r²SCAN+SOC predicts that LaUAs2 in P4/mmm, no. 123 (remark: doubtful: it includes the strain energy of another functional's geometry) has an excess enthalpy over a mechanical mixture of Fm-3m UAs and Fm-3m LaAs of 112.5 meV per atom.